Formula, Space group, Case, Method, Formation energy [eV]
orthorhombic ordered Hf0.25Zr0.5Ti0.25Si2, #38, "neutral V_Zr, 36-atom supercell, referenced to the pure elements", PET-OMat-S (machine-learned potential), 3.7